Relaxed structures from a DFT study of Pt(CH2CHCH2)(CH2CHCH) adsorbed on Pt(111)

They can include metastable forms and reference structures, such as a clean host or a free molecule. Learned potentials proposed many of the starting structures, and made any amorphous part.

A slab (C6H9Pt77), relaxed in rev-vdW-DF2 with the first 38 atoms held:
92
Lattice="12.1874 0 0 -6.0937 10.5546 0 0 0 25" pbc="T T F"
Pt 0 0 6
Pt 4.811 0.555 6
Pt 9.622 1.111 6
Pt 2.245 1.667 6
Pt 7.056 2.222 6
Pt -0.321 2.777 6
Pt 4.49 3.333 6
Pt 9.301 3.889 6
Pt 1.924 4.444 6
Pt 6.735 5 6
Pt -0.641 5.555 6
Pt 4.169 6.111 6
Pt -3.207 6.666 6
Pt 1.604 7.222 6
Pt 6.414 7.777 6
Pt -0.962 8.333 6
Pt 3.849 8.888 6
Pt -3.528 9.444 6
Pt 1.283 9.999 6
Pt 3.207 0.37 8.283
Pt 8.018 0.926 8.283
Pt 0.641 1.481 8.283
Pt 5.452 2.037 8.283
Pt 10.263 2.592 8.283
Pt 2.886 3.148 8.283
Pt 7.697 3.703 8.283
Pt 0.321 4.259 8.283
Pt 5.132 4.814 8.283
Pt -2.245 5.37 8.283
Pt 2.566 5.925 8.283
Pt 7.377 6.481 8.283
Pt 0 7.036 8.283
Pt 4.811 7.592 8.283
Pt -2.566 8.147 8.283
Pt 2.245 8.703 8.283
Pt -5.132 9.258 8.283
Pt -0.321 9.814 8.283
Pt 4.49 10.369 8.283
Pt 1.599 0.183 10.512
Pt 11.227 1.291 10.526
Pt 8.664 2.395 10.52
Pt 1.296 2.949 10.534
Pt 6.112 3.503 10.535
Pt 3.542 4.606 10.527
Pt 5.795 6.275 10.538
Pt 3.227 7.38 10.524
Pt 0.655 8.497 10.529
Pt 5.474 9.054 10.531
Pt 2.898 10.167 10.524
Pt 6.399 0.717 10.581
Pt 3.871 1.814 10.583
Pt -1.264 4.087 10.584
Pt 8.368 5.207 10.598
Pt 0.943 5.717 10.596
Pt -1.594 6.832 10.589
Pt -4.135 7.937 10.57
Pt -1.91 9.633 10.57
Pt 9.651 1.068 12.833
Pt 2.259 1.663 12.842
Pt 7.075 2.184 12.83
Pt -0.294 2.72 12.828
Pt 4.52 3.294 12.836
Pt 9.301 3.786 12.799
Pt 2.006 4.394 12.827
Pt 6.732 4.945 12.839
Pt 4.214 6.077 12.837
Pt 1.715 7.206 12.816
Pt 6.411 7.749 12.829
Pt -0.797 8.339 12.767
Pt 3.897 8.862 12.83
Pt -3.591 9.517 12.766
Pt 1.37 9.988 12.832
Pt 6.086 10.541 12.831
Pt -0.541 5.492 13.039
Pt -3.208 6.602 13.012
Pt 4.84 0.524 13.106
Pt -2.441 8.394 14.812
C -2.671 6.389 15.008
C -1.546 5.453 15.08
C -0.167 5.793 15.136
C 5.024 0.537 15.225
H -1.819 4.42 15.333
H 0.116 6.834 15.304
H 6.079 0.287 15.402
H 4.821 1.599 15.43
H 0.541 5.041 15.492
H 8.637 6.082 15.596
C -1.996 10.211 15.956
H 3.109 0.078 16.174
H -0.531 8.788 16.721
C -1.596 9.032 16.659
H -2.202 8.683 17.498

A slab (C6H9Pt77), relaxed in rev-vdW-DF2 with the first 38 atoms held:
92
Lattice="12.1874 0 0 -6.0937 10.5546 0 0 0 25" pbc="T T F"
Pt 0 0 6
Pt 4.811 0.555 6
Pt 9.622 1.111 6
Pt 2.245 1.667 6
Pt 7.056 2.222 6
Pt -0.321 2.777 6
Pt 4.49 3.333 6
Pt 9.301 3.889 6
Pt 1.924 4.444 6
Pt 6.735 5 6
Pt -0.641 5.555 6
Pt 4.169 6.111 6
Pt -3.207 6.666 6
Pt 1.604 7.222 6
Pt 6.414 7.777 6
Pt -0.962 8.333 6
Pt 3.849 8.888 6
Pt -3.528 9.444 6
Pt 1.283 9.999 6
Pt 3.207 0.37 8.283
Pt 8.018 0.926 8.283
Pt 0.641 1.481 8.283
Pt 5.452 2.037 8.283
Pt 10.263 2.592 8.283
Pt 2.886 3.148 8.283
Pt 7.697 3.703 8.283
Pt 0.321 4.259 8.283
Pt 5.132 4.814 8.283
Pt -2.245 5.37 8.283
Pt 2.566 5.925 8.283
Pt 7.377 6.481 8.283
Pt 0 7.036 8.283
Pt 4.811 7.592 8.283
Pt -2.566 8.147 8.283
Pt 2.245 8.703 8.283
Pt -5.132 9.258 8.283
Pt -0.321 9.814 8.283
Pt 4.49 10.369 8.283
Pt 1.612 0.187 10.529
Pt 6.422 0.744 10.532
Pt 11.23 1.304 10.531
Pt 3.86 1.851 10.529
Pt 8.678 2.416 10.544
Pt 1.287 2.969 10.536
Pt 3.539 4.633 10.526
Pt 3.211 7.402 10.524
Pt -4.154 7.957 10.543
Pt 5.46 9.072 10.526
Pt 2.888 10.181 10.532
Pt 6.118 3.538 10.57
Pt -1.279 4.107 10.588
Pt 8.335 5.186 10.574
Pt 0.949 5.742 10.585
Pt 5.796 6.284 10.569
Pt -1.588 6.852 10.588
Pt 0.628 8.514 10.575
Pt -1.906 9.613 10.565
Pt 0.012 0.018 12.831
Pt 4.823 0.58 12.829
Pt 9.638 1.099 12.831
Pt 2.264 1.674 12.83
Pt 7.053 2.2 12.833
Pt -0.298 2.759 12.82
Pt 4.516 3.334 12.821
Pt 9.243 3.826 12.834
Pt 2.011 4.425 12.824
Pt 4.193 6.126 12.828
Pt -3.258 6.744 12.808
Pt 1.682 7.27 12.831
Pt 6.399 7.822 12.832
Pt 3.877 8.907 12.829
Pt -3.531 9.492 12.827
Pt 1.305 10.011 12.831
Pt 6.731 5.018 13.036
Pt -0.498 5.563 12.963
Pt -0.96 8.368 12.987
Pt -2.344 5.329 14.929
C -0.275 5.764 14.954
C 6.714 5.083 15.132
C -1.007 8.243 15.056
H 5.853 4.434 15.362
H 6.498 6.126 15.4
H -1.955 8.685 15.403
H -0.188 8.903 15.398
H 0.298 4.991 15.48
C -0.779 6.883 15.634
H 8.051 3.488 15.807
C 7.945 4.577 15.774
C 8.702 5.353 16.703
H -0.679 6.873 16.73
H 8.37 6.368 16.946
H 9.254 4.842 17.497

A slab (C6H9Pt77), relaxed in rev-vdW-DF2 with the first 38 atoms held:
92
Lattice="12.1874 0 0 -6.0937 10.5546 0 0 0 25" pbc="T T F"
Pt 0 0 6
Pt 4.811 0.555 6
Pt 9.622 1.111 6
Pt 2.245 1.667 6
Pt 7.056 2.222 6
Pt -0.321 2.777 6
Pt 4.49 3.333 6
Pt 9.301 3.889 6
Pt 1.924 4.444 6
Pt 6.735 5 6
Pt -0.641 5.555 6
Pt 4.169 6.111 6
Pt -3.207 6.666 6
Pt 1.604 7.222 6
Pt 6.414 7.777 6
Pt -0.962 8.333 6
Pt 3.849 8.888 6
Pt -3.528 9.444 6
Pt 1.283 9.999 6
Pt 3.207 0.37 8.283
Pt 8.018 0.926 8.283
Pt 0.641 1.481 8.283
Pt 5.452 2.037 8.283
Pt 10.263 2.592 8.283
Pt 2.886 3.148 8.283
Pt 7.697 3.703 8.283
Pt 0.321 4.259 8.283
Pt 5.132 4.814 8.283
Pt -2.245 5.37 8.283
Pt 2.566 5.925 8.283
Pt 7.377 6.481 8.283
Pt 0 7.036 8.283
Pt 4.811 7.592 8.283
Pt -2.566 8.147 8.283
Pt 2.245 8.703 8.283
Pt -5.132 9.258 8.283
Pt -0.321 9.814 8.283
Pt 4.49 10.369 8.283
Pt 1.583 0.192 10.508
Pt 11.205 1.297 10.524
Pt 8.64 2.406 10.533
Pt 1.277 2.961 10.53
Pt 6.093 3.513 10.526
Pt -1.295 4.073 10.534
Pt 3.536 4.611 10.531
Pt 0.961 5.732 10.531
Pt 3.22 7.394 10.533
Pt 0.655 8.504 10.522
Pt 2.888 10.177 10.523
Pt 6.387 0.726 10.579
Pt 3.856 1.817 10.587
Pt 8.352 5.215 10.598
Pt 5.792 6.308 10.589
Pt -1.629 6.85 10.569
Pt -4.174 7.948 10.584
Pt 5.474 9.039 10.596
Pt -1.917 9.636 10.572
Pt -3.625 9.57 12.725
Pt 12.132 0.074 12.813
Pt 9.602 1.1 12.838
Pt 2.214 1.716 12.839
Pt 7.046 2.193 12.839
Pt -0.339 2.798 12.838
Pt 4.47 3.315 12.838
Pt 9.3 3.841 12.832
Pt 1.924 4.434 12.836
Pt 6.701 4.908 12.808
Pt -0.614 5.519 12.826
Pt 4.148 6.081 12.829
Pt 1.646 7.191 12.836
Pt -0.831 8.307 12.771
Pt 3.812 8.898 12.83
Pt 1.306 10.001 12.829
Pt -3.193 6.616 13.02
Pt 6.349 7.791 13.045
Pt 4.806 0.532 13.108
Pt -2.461 8.467 14.812
C -3.692 6.878 15.001
C 7.04 7.053 15.076
C 6.327 8.281 15.137
C 4.888 0.563 15.233
H 6.489 6.14 15.338
H -5.313 9.212 15.301
H 4.784 1.645 15.408
H 5.889 0.207 15.51
H 5.298 8.266 15.503
H -3.3 6.056 15.62
H 2.816 0.289 15.866
C -2.291 10.365 15.89
C -2.098 9.259 16.764
H -1.085 8.971 17.062
H -2.891 8.996 17.468

A slab (C6H9Pt77), relaxed in rev-vdW-DF2 with the first 38 atoms held:
92
Lattice="12.1874 0 0 -6.0937 10.5546 0 0 0 25" pbc="T T F"
Pt 0 0 6
Pt 4.811 0.555 6
Pt 9.622 1.111 6
Pt 2.245 1.667 6
Pt 7.056 2.222 6
Pt -0.321 2.777 6
Pt 4.49 3.333 6
Pt 9.301 3.889 6
Pt 1.924 4.444 6
Pt 6.735 5 6
Pt -0.641 5.555 6
Pt 4.169 6.111 6
Pt -3.207 6.666 6
Pt 1.604 7.222 6
Pt 6.414 7.777 6
Pt -0.962 8.333 6
Pt 3.849 8.888 6
Pt -3.528 9.444 6
Pt 1.283 9.999 6
Pt 3.207 0.37 8.283
Pt 8.018 0.926 8.283
Pt 0.641 1.481 8.283
Pt 5.452 2.037 8.283
Pt 10.263 2.592 8.283
Pt 2.886 3.148 8.283
Pt 7.697 3.703 8.283
Pt 0.321 4.259 8.283
Pt 5.132 4.814 8.283
Pt -2.245 5.37 8.283
Pt 2.566 5.925 8.283
Pt 7.377 6.481 8.283
Pt 0 7.036 8.283
Pt 4.811 7.592 8.283
Pt -2.566 8.147 8.283
Pt 2.245 8.703 8.283
Pt -5.132 9.258 8.283
Pt -0.321 9.814 8.283
Pt 4.49 10.369 8.283
Pt 1.609 0.165 10.542
Pt 11.233 1.304 10.534
Pt 1.29 2.945 10.536
Pt 6.092 3.496 10.527
Pt 3.532 4.608 10.527
Pt 0.96 5.729 10.545
Pt 5.777 6.293 10.526
Pt 3.215 7.41 10.519
Pt 0.643 8.521 10.545
Pt 5.459 9.076 10.53
Pt 2.895 10.215 10.534
Pt 6.409 0.74 10.572
Pt 3.864 1.807 10.585
Pt 8.685 2.451 10.594
Pt -1.283 4.082 10.604
Pt 8.352 5.171 10.562
Pt -1.596 6.831 10.576
Pt -4.148 7.939 10.566
Pt -1.916 9.629 10.57
Pt -0.003 0.01 12.836
Pt 2.253 1.652 12.844
Pt 7.068 2.224 12.836
Pt -0.299 2.762 12.838
Pt 4.482 3.303 12.833
Pt 1.971 4.415 12.825
Pt 6.644 4.959 12.783
Pt 4.165 6.112 12.824
Pt 1.678 7.224 12.811
Pt 6.368 7.792 12.826
Pt -0.851 8.333 12.799
Pt 3.865 8.904 12.826
Pt -3.552 9.465 12.85
Pt 1.35 10.025 12.823
Pt 9.642 1.153 12.853
Pt -0.512 5.549 12.939
Pt -3.311 6.606 12.866
Pt 4.824 0.518 13.068
Pt 9.321 3.921 13.092
C -3.086 5.392 14.584
Pt -2.467 8.048 14.856
C -0.607 5.598 15.015
H 8.148 5.259 15.114
C 4.98 0.318 15.16
H 6.033 0.06 15.343
H -0.366 4.565 15.322
C -2.011 5.94 15.403
H 0.149 6.282 15.424
H 4.776 1.351 15.484
C -2.042 9.929 15.839
H -3.04 10.335 16.043
H -2.199 5.923 16.491
C -1.603 8.827 16.635
H -0.533 8.607 16.701
H -2.198 8.517 17.499

A slab (C6H9Pt77), relaxed in rev-vdW-DF2 with the first 38 atoms held:
92
Lattice="12.1874 0 0 -6.0937 10.5546 0 0 0 25" pbc="T T F"
Pt 0 0 6
Pt 4.811 0.555 6
Pt 9.622 1.111 6
Pt 2.245 1.667 6
Pt 7.056 2.222 6
Pt -0.321 2.777 6
Pt 4.49 3.333 6
Pt 9.301 3.889 6
Pt 1.924 4.444 6
Pt 6.735 5 6
Pt -0.641 5.555 6
Pt 4.169 6.111 6
Pt -3.207 6.666 6
Pt 1.604 7.222 6
Pt 6.414 7.777 6
Pt -0.962 8.333 6
Pt 3.849 8.888 6
Pt -3.528 9.444 6
Pt 1.283 9.999 6
Pt 3.207 0.37 8.283
Pt 8.018 0.926 8.283
Pt 0.641 1.481 8.283
Pt 5.452 2.037 8.283
Pt 10.263 2.592 8.283
Pt 2.886 3.148 8.283
Pt 7.697 3.703 8.283
Pt 0.321 4.259 8.283
Pt 5.132 4.814 8.283
Pt -2.245 5.37 8.283
Pt 2.566 5.925 8.283
Pt 7.377 6.481 8.283
Pt 0 7.036 8.283
Pt 4.811 7.592 8.283
Pt -2.566 8.147 8.283
Pt 2.245 8.703 8.283
Pt -5.132 9.258 8.283
Pt -0.321 9.814 8.283
Pt 4.49 10.369 8.283
Pt 1.604 0.178 10.535
Pt 3.84 1.849 10.517
Pt 1.274 2.953 10.528
Pt -1.289 4.068 10.528
Pt 3.538 4.621 10.528
Pt 8.345 5.181 10.53
Pt 0.963 5.73 10.528
Pt 5.779 6.281 10.535
Pt 3.212 7.398 10.532
Pt -4.165 7.959 10.537
Pt 5.462 9.069 10.532
Pt 2.899 10.177 10.543
Pt 6.425 0.746 10.574
Pt 11.195 1.29 10.573
Pt 8.644 2.383 10.602
Pt 6.123 3.48 10.599
Pt -1.593 6.872 10.591
Pt 0.619 8.497 10.563
Pt -1.903 9.601 10.593
Pt 1.398 9.91 12.742
Pt 4.734 0.633 12.761
Pt 2.215 1.678 12.83
Pt -0.309 2.764 12.832
Pt 4.467 3.364 12.827
Pt 9.327 3.927 12.81
Pt 1.927 4.437 12.831
Pt 6.734 5.024 12.835
Pt -0.62 5.513 12.817
Pt 4.187 6.092 12.842
Pt -3.223 6.663 12.829
Pt 1.638 7.169 12.825
Pt 6.424 7.779 12.838
Pt 3.906 8.839 12.83
Pt -3.54 9.435 12.835
Pt -6.082 10.548 12.837
Pt 9.653 1.1 12.988
Pt 7.077 2.25 13.074
Pt -0.965 8.264 13.144
Pt -0.137 10.334 14.848
C 9.172 1.198 15.029
C 6.626 1.642 15.136
C 7.986 2.069 15.12
H -0.81 6.691 15.204
H 8.982 0.161 15.337
C -1.003 7.772 15.271
H 10.059 1.626 15.513
H 8.175 3.098 15.453
H 5.893 2.343 15.558
H -2.025 7.993 15.601
H 1.059 8.099 15.924
C 0.041 8.5 15.995
C -0.215 9.601 16.86
H -1.235 9.788 17.21
H 0.583 9.963 17.511
